* As4Mg2Ra3 (space group C2/m, no. 12): r2SCAN+rVV10 4s-projected electron count per As site in the occupied bands 1.8, barycentre of the filled part of the As 4s band referenced to the Fermi energy -10.06 eV, 4p-projected electron count per As site in the occupied bands 4.7, barycentre of the filled part of the As 4p band referenced to the Fermi energy -2.02 eV